DFT results

Ca4Pd7Au6 [Im-3m] was studied in DFT (r2SCAN), where its calculated band gap with SOC equals 0.00 eV.

Within r2SCAN+U, CuMg6CoO8 [P4/mmm] is found to have a volume dependence of the magnetic moment, ∂ln m/∂ln V of 0.13 and a bulk modulus −V(∂P/∂V) of 174 GPa.